First-principles data

formula & symmetry & method & result \\
\hline
GeS₂ & P4₂/nmc & vdW-DF & elastic constant C33 24.48 GPa; elastic constant C44 9.40 GPa; Poisson's ratio (Voigt–Reuss–Hill average) 0.264 \\
Sr₂PtIn₆ & P-3m1 & DFT (PBEsol) & elastic constant C33 65.95 GPa; elastic constant C44 20.84 GPa; Poisson's ratio (Voigt–Reuss–Hill average) 0.355; v_L (polycrystal) 3.152 km/s; S-wave velocity of the polycrystalline material 1.495 km/s; θ_D^el 170.4 K \\
Ni₇Ge₂Si & I4/mmm & DFT (PBEsol) & elastic constant C33 229.1 GPa; elastic constant C44 94.57 GPa; Poisson's ratio (Voigt–Reuss–Hill average) 0.344; v_L (polycrystal) 5.853 km/s; S-wave velocity of the polycrystalline material 2.855 km/s; θ_D^el 417.6 K \\
KBiSSe & R3m & DFT (PBEsol) & elastic constant C33 58.74 GPa; elastic constant C44 24.67 GPa; Poisson's ratio (Voigt–Reuss–Hill average) 0.256; v_L (polycrystal) 3.587 km/s; S-wave velocity of the polycrystalline material 2.054 km/s; θ_D^el 223.3 K \\
MgHgSi₂P₄ & I-4 & DFT-LDA & elastic constant C33 111.9 GPa; elastic constant C44 52.41 GPa; Poisson's ratio (Voigt–Reuss–Hill average) 0.307; v_L (polycrystal) 5.837 km/s; S-wave velocity of the polycrystalline material 3.082 km/s; θ_D^el 375.6 K \\
Ti₂NiZn₅ & I4/mmm & DFT (PBEsol) & elastic constant C33 163.8 GPa; elastic constant C44 103.1 GPa; Poisson's ratio (Voigt–Reuss–Hill average) 0.323; v_L (polycrystal) 5.157 km/s; S-wave velocity of the polycrystalline material 2.636 km/s; θ_D^el 368.2 K \\
chalcopyrite CdSiAs₂ & I-42d & DFT (PBEsol) & elastic constant C33 86.90 GPa; elastic constant C44 43.81 GPa; Poisson's ratio (Voigt–Reuss–Hill average) 0.294; v_L (polycrystal) 4.665 km/s; S-wave velocity of the polycrystalline material 2.520 km/s; θ_D^el 291.3 K \\
Y₈As₃Te₄S & R-3m & DFT (PBEsol) & elastic constant C33 117.8 GPa; elastic constant C44 63.43 GPa; Poisson's ratio (Voigt–Reuss–Hill average) 0.249 \\
PdPtGe & P6₃mc & DFT (PBEsol) & elastic constant C33 166.0 GPa; elastic constant C44 71.26 GPa; Poisson's ratio (Voigt–Reuss–Hill average) 0.356; v_L (polycrystal) 4.309 km/s; S-wave velocity of the polycrystalline material 2.039 km/s; θ_D^el 273.1 K \\
BaCaBi & P4/nmm & DFT (PBEsol) & elastic constant C33 51.07 GPa; elastic constant C44 3.09 GPa; Poisson's ratio (Voigt–Reuss–Hill average) 0.356; v_L (polycrystal) 2.619 km/s; S-wave velocity of the polycrystalline material 1.240 km/s; θ_D^el 124.0 K \\
SrAgCuGe₂ & I-4m2 & DFT (PBEsol) & elastic constant C33 134.7 GPa; elastic constant C44 41.35 GPa; Poisson's ratio (Voigt–Reuss–Hill average) 0.283 \\
LaYMg₆ & P4/mmm & HSE12 & elastic constant C33 58.37 GPa; elastic constant C44 41.47 GPa; Poisson's ratio (Voigt–Reuss–Hill average) 0.217; v_L (polycrystal) 5.040 km/s; S-wave velocity of the polycrystalline material 3.029 km/s; θ_D^el 339.1 K \\
La₈Sb₅S₃ & R-3m & DFT (PBEsol) & elastic constant C33 92.39 GPa; elastic constant C44 56.19 GPa; Poisson's ratio (Voigt–Reuss–Hill average) 0.271; v_L (polycrystal) 4.264 km/s; S-wave velocity of the polycrystalline material 2.391 km/s; θ_D^el 254.6 K \\
Ta₃Si₂ & P4/mbm & DFT (PBEsol) & elastic constant C33 314.4 GPa; elastic constant C44 148.5 GPa; frequency of the highest optical mode at Γ in the computed cell 475.9 cm⁻¹; Poisson's ratio (Voigt–Reuss–Hill average) 0.271; v_L (polycrystal) 5.477 km/s; S-wave velocity of the polycrystalline material 3.072 km/s \\
SrB2C2 & I4/mcm & DFT (PBEsol) & elastic constant C33 155.2 GPa; elastic constant C44 61.63 GPa; Poisson's ratio (Voigt–Reuss–Hill average) 0.211; v_L (polycrystal) 8.333 km/s; S-wave velocity of the polycrystalline material 5.043 km/s; θ_D^el 732.6 K \\
Hf₄CN₃ & P4/mmm & DFT (PBEsol) & elastic constant C33 609.7 GPa; elastic constant C44 145.3 GPa; Poisson's ratio (Voigt–Reuss–Hill average) 0.230; v_L (polycrystal) 6.133 km/s; S-wave velocity of the polycrystalline material 3.631 km/s; θ_D^el 528.7 K \\